First-principles data

Formula; Symmetry; System; Theory; Remark; Result
polar orthorhombic (Pca21) HfO₂ with Sc on 12.5% of the cation sites and compensating vacancies on 3.12% of the O sites; -; clamped to the polar phase's (001) plane at 0% biaxial strain, in its own lowest orientation, one quasi-random Hf28Sc4O62 cell; PBEsol; not checked against measurements; "shortest edge of the pseudocubic cell 5.027 Å; middle edge of the pseudocubic cell 5.053 Å; longest edge of the pseudocubic cell 5.202 Å"
tetragonal (P42/nmc) ZrO2 with Zn on 3.12% of the cation sites and compensating vacancies on 1.56% of the O sites; -; clamped to the polar phase's (001) plane at -2% biaxial strain, in its own lowest orientation, one quasi-random Zr31ZnO63 cell; PBEsol; the same calculation in r2SCAN+rVV10 missed its lab check; energy relative to the polar Pca21 film 4.4 meV per formula unit
initially bare CoSi2(111), ending in a Si-Co-Si trilayer, after adsorbing 3.6 S per nm²; -; reaction S(g) → S(surface), 1.10 nm² cell; rev-vdW-DF2//r2SCAN+rVV10; "not checked against measurements; a rebuilt layer, which a real surface needn't reach"; mean reaction energy (from zero up to this coverage) -4.39 eV
bare monoclinic ZrO2(-111); -; ordered monolayer of the phosphonic acid C11H26NO3P (R-PO(OH)2 → RPO3H* + H*, R = 11-aminoundecyl, H* on a surface anion); optB88-vdW on rev-vdW-DF2 geometries; "not checked against measurements; a small difference, which magnifies errors; at one density or more, a proton has passed between the heads, so the equation gives their average form; at one density or more, protons moved, so the layer isn't quite the equation's product"; reaction energy per added molecule (on going from 2.25 to 4.51 per nm², negative if favourable) -3.3 eV
α-Al₂O₃; -; Cl–Hf defect pair (ClO–HfAl), charge +1, spin 1/2, about C1 symmetry, nucleus: O with 3 Al at 1.85 to 2.05 Å and 1 Hf at 2.18 Å, 2.18 Å from the atom with the most spin; DD-PBE0 on HSE06 geometries; -; "isotropic ¹⁷O hyperfine coupling a -3.66 MHz; axial ¹⁷O hyperfine coupling b (A∥ = a + 2b) -3.83 MHz; quadrupole coupling eQVzz/h of ¹⁷O 2.28 MHz; net spin on the atom (in its Voronoi cell) 0.043 electrons"
bare (110)-oriented Mo; -; "band of the C-O stretch of O bonded to C and two Mo (the highest in wavenumber of 3 such; one mode per cell) at the reacting site after the step Ru(dmbd)(CO)3 → Ru(dmbd)(CO)2* + CO* (dmbd = 2,3-dimethylbutadiene), 1.1 nm² cell"; r2SCAN+rVV10; "such values missed their lab check in r2SCAN+rVV10; the product may have lower forms"; "harmonic wavenumber 1343 cm-1; harmonic wavenumber with D in place of H 1343 cm-1"
MoS₂; P6₃/mmc; 2H polytype, in tension along [10-10], other stresses relaxed; r2SCAN+rVV10; -; volume change (at 30% tensile strain) 18.3 %
Al3Sc; Pm-3m; interstitial F next to a vacancy of Sc; LAK + defect scattering theory; not checked against measurements; residual resistivity in the dilute limit 22.1 μΩ cm per at.%